DFT results

- Au2PdInSb in P3m1: HSE atomic volume 21.7 Å^3/atom
- Ti5NbN6 in P-3m1: GGA-PBEsol average DOS within approximately ±0.4 eV of the Fermi level 0.423 states/eV per atom, Hill shear modulus 190.8 GPa, E_Hill 473.8 GPa, elastic tensor component C11 541.1 GPa, elastic tensor component C12 168.3 GPa, elastic tensor component C13 204.5 GPa
- Sr2PtCuAs2 in P-6m2: GGA-PBEsol atomic volume 22.5 Å^3/atom
- RbIrS2 in R3m: GGA-PBEsol highest Gamma-point phonon wavenumber of the calculated cell 373.0 1/cm
- Cu2VTeS3 in Cm: optB88-vdW (remark: doubtful: it includes the strain energy of another functional's geometry) formation energy from the elements -0.52 eV atom⁻¹
- Sn7Ge3Si2 in P3m1: DFT-LDA formation energy from the elements 0.09 eV atom⁻¹
- ordered Cs0.5Rb0.5CaAs in P4mm: MACE-MPA-0 (machine-learned potential) Hill shear modulus 10.59 GPa, E_Hill 27.40 GPa, elastic tensor component C11 47.60 GPa, elastic tensor component C12 9.57 GPa, elastic tensor component C13 16.63 GPa, elastic tensor component C33 24.41 GPa
- Na2LiTaS4 in P-42m, ε_[100] = -1%, uniaxial: rSCAN calculated VBM–CBM gap 3.49 eV
- Pd6AgAu3Sb2 in Cm: GGA-PBEsol mean bond length between the Sb site and its 12 nearest neighbours 2.854 Å
- Al3B2As5 in R3m: r²SCAN atomic volume 19.2 Å^3/atom
- Sc3SiO in P4/mbm: GGA-PBEsol formation energy from the elements -1.65 eV atom⁻¹
- scandium monotelluride in P63/mmc: WC average DOS within approximately ±0.2 eV of the Fermi level 0.557 states/eV per atom
- Na2Li2CaP2 in R-3m, in the unit cell of Na2Li2SrP2: SG4 wavenumber of the lowest-lying optical phonon at the Brillouin zone centre (negative if imaginary) 114.7 1/cm
- Y2Ru3Pt in R-3m: r²SCAN formation energy from the elements -0.58 eV atom⁻¹
- Li4CuSi in P4/mmm, in the unit cell of Au4CuSi: HSE average DOS within approximately ±0.2 eV of the Fermi level 0.313 states/eV per atom
- GaAl2N3 in Immm: GGA-PBEsol atomic volume 8.7 Å^3/atom
- mercurous nitrite in P21/c: r²SCAN+D4 atomic volume 16.6 Å^3/atom
- WRe3S6Te2 in P3m1: HSE12s calculated VBM–CBM gap 0.00 eV
- Rb2RuClBr5 in I4mm: r²SCAN largest local magnetic moment (spin contribution) 1.472 μ_B
- ordered AlAs0.4Sb0.6 in Imm2: rev-vdW-DF2 electron effective mass 0.35 mₑ
- Ba2Y2LiAg3 in I4mm, ε_[001] = -0.5%, uniaxial: WC+SOC average DOS within approximately ±0.2 eV of the Fermi level 0.922 states/eV per atom
- YScIn2N4 in R-3m: GGA-PBEsol elastic tensor component C13 98.51 GPa, elastic tensor component C33 327.9 GPa, elastic tensor component C44 76.83 GPa, polycrystalline Poisson's ratio ν (Hill average) 0.276, aggregate compressional wave velocity VP 6.731 km s⁻¹, isotropic aggregate VS 3.744 km s⁻¹
- Sr2CuGa3 in Pmm2: r²SCAN λe-ph 0.465, electron mean free path at 300 K 5.418 nm
- CdHg2ZnS4 in P3m1: PET-OMAD-S (machine-learned potential) (remark: without LO-TO splitting) maximum zone-center phonon frequency (no LO-TO splitting) 316 1/cm